DFT results

RPBE on rescaled r2SCAN geometries (VASP) run on Au (Fm-3m, cubic), He interstitial at the (111) intrinsic stacking fault, relative to its lowest site in the bulk (remark: not checked against measurements) finished: site energy (0.3 Å from the fault's middle, beside 4 Au) = -0.161 eV
RPBE on rescaled r2SCAN geometries run on ZrSi2 (Cmcm, orthorhombic), V_Zr–O complex, O next to 2 Si, including the vacancy's formation, O taken from O2 gas, removed Zr referred to the pure element (remark: not checked against measurements) finished: solution energy (without zero-point energy) = 1.78 eV, solution energy (with zero-point energy from r2SCAN) = 1.81 eV